## L12 Pd3V, Cd atom occupying a vanadium lattice site (Cd_V), site fraction 1/8
PET-OMat-S (machine-learned potential) results
substitutional energy: -0.5 eV

## Al4HfTi (F-43m), neutral missing Ti atom (VTi), 48-site supercell
HSEsol results
electronic density of states near the Fermi level (within about 0.4 eV): 0.279 states/eV per atom

## AgIn2MnSe4 (I-42m)
MACE-MPA-0 (machine-learned potential) results
single-crystal elastic constant C44: 9.77 GPa
Hill-averaged Poisson ratio: 0.412
longitudinal sound velocity vl (polycrystalline): 2.952 km/s
speed of sound (shear waves, polycrystal): 1.139 km/s
Debye characteristic temperature from elastic data: 125.2 K

## Ca2Rh2Sb(100) slab (C2/c), 9.6 Å thick film
PBEsol results
average nearest-neighbor distance ⟨dNN⟩: 2.704 Å
vertical distance between the film's topmost and bottommost nuclei: 7.693 Å
shortest nearest-neighbor distance: 2.544 Å